First-principles data

B2 ThTe(211) surface
functional: r2SCAN+rVV10
surface energy: 1.23 J/m²

K2PdO2 (space group Immm), (310) surface
functional: r2SCAN+rVV10
surface energy: 0.80 J/m²